When silver at a substitutional site (Ag_Ge) in germanium (at the measured lattice, charge -2, spin 1/2, about Cs symmetry, nucleus: Ag with 4 Ge at 2.43 to 2.48 Å, part of the defect, 2.48 Å from the atom with the most spin) is calculated with HSE (remark: transition-metal guests' couplings missed their lab check; probably depends on the cell's size; sensitive to the k-mesh; rough, as it's sensitive to the k-mesh; the orbital term is left out, and may be large), the a_iso(¹⁰⁷Ag) is 13.2 MHz and the (A_∥ − A_iso)/2 for ¹⁰⁷Ag is -13.9 MHz.
When the 3C polytype of SiC (F-43m) with thallium substituting for 6.25% of the carbon at a dopant density of 3.0×10²¹ cm⁻³ (neutral dopants on a regular lattice, r2SCAN cell of the dopant-free crystal, SOC off) is calculated with TASK on r2SCAN geometries (remark: not checked against measurements; the valence band edge is ill-defined), the theoretical lowest maj.-spin in-gap IB mean energy, E − E_VBM is 1.26 eV, the theoretical E_IB,bottom − E_V for the lowest majority-spin impurity band in the gap is 0.97 eV, the theoretical E_top − E_VBM of the lowest majority-spin in-gap impurity band is 1.83 eV, the fractional occupation of the lowest-energy majority-spin impurity band in the gap is 100 %, the percentage of the lowest majority-spin impurity band in the gap residing on Tl is 30 % and the Tl-neighbor weight of the lowest impurity band in the majority-spin gap is 26 %.
When a Zn atom (bonded to 4 O; 3.59 Å from the defect) at interstitial H (charge +1; as a hydroxyl; nearest metals Ga at 2.4 Å, Zn at 2.6 Å, Ga at 2.7 Å, Ga at 2.9 Å and Zn at 3.0 Å) in amorphous oxide with a metal composition of In:Ga:Zn = 1:3:2 is calculated with HSE06 on r2SCAN geometries (remark: such values missed their lab check; a learned potential made the glass), the ⁶⁷Zn quadrupole coupling C_Q (eQV_zz/h) is -24.4 MHz.
We ran r2SCAN+rVV10//rev-vdW-DF2 on the elementary step MoOCl3* → MoOCl2* + Cl* on the Si-terminated (110) surface of Mo3Si at a preadsorbed Si coverage of 17.7 nm⁻² (in-plane cell area 1.35 nm²) (remark: the same calculation in rev-vdW-DF2 missed its lab check on clean surfaces' barriers; the surface itself rearranges; an adsorbed state may be short-lived; the layer rearranges into a higher form than its reference, and a lower one may exist; the search may have missed a lower arrangement of the layer; only an estimate, as no saddle converged; the top lies below the separated reactants or products) and found that its activation energy from the adsorbed reactant is -0.07 eV.
When the band of the Mo-Cl stretch of Cl bonded to Mo (one mode per cell) at the reacting site after the step Si-H* + MoOCl4 → Si-MoOCl3* + HCl on dimerized Si(100) slab (2×1 reconstruction, one terminal H per dimer atom) (in-plane cell area of 1.2 nm²) is calculated with GGA-PBEsol (remark: not checked against measurements; the product may have lower forms), the absolute IR intensity A per cell (E-field perpendicular to the surface) is 64 km/mol.
We ran PBEsol on r2SCAN geometries on In migration by the vacancy mechanism in Zr in P63/mmc (on Zr's site, paired with a vacancy of Zr) (remark: not checked against measurements) and found that its migration energy in the (001) plane is 0.79 eV, its upper bound on the migration barrier for three-dimensional diffusion is 0.86 eV, its peak energy of the highest impurity–vacancy exchange step, measured from the most strongly bound impurity–vacancy pair is 0.79 eV and its solute–vacancy binding energy (positive = attractive) is 0.04 eV.
We ran RPBE + defect scattering theory on a vanadium vacancy defect next to interstitial boron (Va_V–B_i) in vanadium disilicide in P6222 (in a hole beside the vacant site) (remark: not checked against measurements; only the initial slope, as a whole at.% may add far less) and found that its direction-averaged residual resistivity per atomic percent in the dilute limit is 81.9 μΩ cm per at.%.
When a 6-atom Cu cluster on α-cristobalite SiO2(101) with 2.4 OSiMe3 and 2.4 OH per nm² (lowest form found, unreacted with the surface) is calculated with r2SCAN+rVV10 (remark: this method missed its lab check; may include a change of the surface itself; an atom lies within the surface; rests on an intact structure that is metastable against reacting with the surface), the binding energy relative to separate adsorbed clusters of 4 and 2 atoms (positive if bound) is 1.75 eV and the binding energy relative to separate adsorbed clusters of 3 and 3 atoms (positive if bound) is 2.84 eV.
When a Si atom (bonded to 1 O at 1.64 Å and 3 Si at 2.35 to 2.38 Å; bonded to the added O; 1.1 Å into the Si from the interface) at an N dangling bond (backed by two Si) with O in place of the N (charge 0; 0.1 Å into the amorphous SiO2 from the interface) in a stack of model of the nitrided Si(110)–SiO2 interface is calculated with HSE06 ΔSCF (remark: atoms' shifts narrowly missed their lab check; one small model of the interface; the frozen core made Si's shifts 12% too large in test molecules), the Si 2p core-level shift relative to the mean binding energy inside defect-free Si is 0.75 eV.
When the etch step (*N)2(*NH)Si(CH3) + HCl(g) → (*N)2(*NH)SiCl + CH4(g) (HCl replacing CH3) on β-Si3N4(0001) surface with 6.0 NH2 groups and 6.0 NH groups per nm² (simulation cell of 1.50 nm²) is calculated with rev-vdW-DF2//r2SCAN+rVV10 (remark: r2SCAN+rVV10 missed its lab check on barriers; a higher saddle may lie on the way; the saddle may be that of another motion), the transition-state energy relative to the separated reactants is 0.95 eV and the reverse activation energy relative to the adsorbed products is 2.30 eV.
We ran r²SCAN on a nitrogen substitutional on arsenic next to antisite arsenic on the gallium sublattice (N_As–As_Ga) in gallium arsenide (charge 0, C3v symmetry, atom: the defect's N, with 3 Ga as neighbours) and found that its single-atom spring constant k_max along the stiffest direction with all other atoms clamped is 18.4 eV/Å², its on-site force constant along the intermediate principal axis (all other atoms fixed) is 18.3 eV/Å² and its on-site force constant along the softest direction (all other atoms fixed) is 3.07 eV/Å².
When the recoil ejection of Cl from the surface of surface of amorphous InGaZnO4, initially bare, with 6.0 HCl per nm² added (Cl bonded to 1 surface Zn atom and 0.59 Å lower than the highest atom, initial velocity along the outward normal, 1.16 nm² supercell, T = 0 K) is calculated with r2SCAN+rVV10 on r2SCAN geometries (remark: not checked against measurements; a learned potential made the glass), the energy cost of removing a neutral chlorine atom with all atomic positions fixed is 4.84 eV.
We ran rev-vdW-DF2 on atomic I adsorbed on Al-terminated θ-CuAl2(001) precovered with 3.4 CH3CH(CH2)CH3 per nm² (in-plane cell area 1.46 nm²) (remark: this method missed its lab check on clean surfaces; the surface itself rearranges) and found that its energy of adsorption (negative = exothermic) is -2.87 eV and its change in adsorption energy relative to the clean surface (positive = weaker binding) is -0.03 eV.
We ran HSE on a sodium substitutional on zinc next to a nitrogen substitutional on oxygen (Na_Zn–N_O) in zinc oxide (charge -1, spin 1/2, about C3v symmetry, nucleus: O with 4 Zn at 1.96 to 2.01 Å, 3.01 Å from the atom with the most spin, mean of 3 alike) and found that its p contribution to the site's PAW-sphere spin magnetisation is 0.020 electrons.
We ran r²SCAN on F on C's site next to Mg on Si's site in 4H-SiC in P63mc (4H polytype, charge +1, on the Si site with 4 C at 1.88 to 1.89 Å and the C site with 4 Si at 1.88 to 1.90 Å, atom: F with 3 Si at 1.88 to 2.31 Å and 1 Mg at 2.06 Å, part of the defect) and found that its net Bader charge on F in the ground state is -0.94 e.
When the reaction As-As + H2 → As-H + H-As of one molecule with one As-As bond in As2Se3 glass (at one 2.51 Å bond picked for a low transition state and as typical, with the attacked As bonded to 1 Se and 2 As, and the leaving As to 2 Se and 1 As at angles of 89° and 107° to the bond) is calculated with rev-vdW-DF2 on r2SCAN+rVV10 geometries (remark: not checked against measurements; a learned potential made the glass), the energy of the molecular precursor state relative to the gas-phase molecule plus the empty glass is 0.10 eV.